Calculated properties

We ran PET-OMat-S (machine-learned potential) on tetragonal AlFeSrSe4 [P4/nbm] and found that its V/N is 27.5 A^3/atom.
When Al3Y3AgCuHg [P-6] is calculated with PET-MAD-S 1.6 (machine-learned potential), the softest optical mode frequency at q = 0 (negative if unstable) is 84.97 cm-1.
We ran DFT (PBEsol) on tetragonal zinc telluride (ZnTe) [P4_2/mnm] and found that its calculated band-gap energy is 1.39 eV. In experiments on ZnTe (phase not stated), the band gap is 2.26 eV (300 K, direct; zincblende and wurtzite not distinguished).
When TaNb3W2Mo6 [Immm] (at 9 GPa) is calculated with DFT (r2SCAN), the V/N is 15.8 A^3/atom.
We ran DFT (PBEsol) on orthorhombic BiScO4 [Cmmm] (at a pressure of 4 GPa) and found that its orientationally averaged effective hole mass (harmonic average) is 1.559 m₀.
When C10H16O5 [P1] (at 1 GPa) is calculated with RS-DDH, the calculated band-gap energy is 9.17 eV.
When rhombohedral BiInZnTe [R3m] is calculated with hybrid DFT (HSE06), the near-Fermi-level density of states (DOS, window half-width ≈ 0.2 eV) is 0.016 states/eV per atom.
When tetragonal Mn4Ti6ZrHf [I4/mmm] (at a pressure of 15 GPa) is calculated with DFT (r2SCAN), the calculated band-gap energy is 0.00 eV.